When the Co_Si defect in sinoite (disilicon dinitride oxide) (charge +1, spin 3, about C1 symmetry, nucleus: Co with 1 O at 1.74 Å and 3 N at 1.80 to 1.91 Å, part of the defect and with the most spin) is calculated with PBEsol on HSE06 geometries (remark: not checked against measurements; not a gapped ground state in this method), the e²Qq/h (⁵⁹Co) is 60.8 MHz.

When the Co_C defect in cubic diamond (carbon) (charge -1, spin 1, about C3v symmetry, nucleus: Co with 4 C at 1.76 Å, part of the defect and with the most spin) is calculated with DD-PBE0 on HSE06 geometries (remark: not checked against measurements), the e²Qq/h (⁵⁹Co) is 198 MHz.

We ran PBEsol on HSE06 geometries on Co on Ti's site in rutile TiO2 in P42/mnm (charge 0, spin 1/2, about C1 symmetry, nucleus: Co with 6 O at 1.85 to 1.91 Å, part of the defect and with the most spin) (remark: not checked against measurements; a lower, rearranged state exists) and found that its e²Qq/h (⁵⁹Co) is -100 MHz.